First-principles data

DFT (LDA) predicts that hafnium titanium nitride (HfTi3N4) [Cmmm] (remark: doubtful: it includes the strain energy of another functional's geometry) has a ΔH_f of -2.12 eV atom⁻¹. DFT (PBEsol) predicts that InSe [I4/mcm] has a ΔH_f of -0.41 eV atom⁻¹. In experiments on InSe (phase not stated), the formation enthalpy is -0.6115 eV/atom (298.15 K). DFT (LDA) gives iron tin silicide (Fe4SnSi3) [R3] a ΔH_f of -0.39 eV atom⁻¹. DFT (LDA) predicts that lanthanum scandium aluminum oxide (LaScAl2O6) [R32] has a ΔH_f of -3.66 eV atom⁻¹.